IrZn$_{2}$ in Cmcm / DFT (PBEsol) / formation enthalpy: -0.23 eV atom⁻¹
Ruddlesden-Popper Ba$_{2}$ZrO$_{4}$ in I4/mmm / r2SCAN+rVV10 / net spin moment: 0.00 μB/atom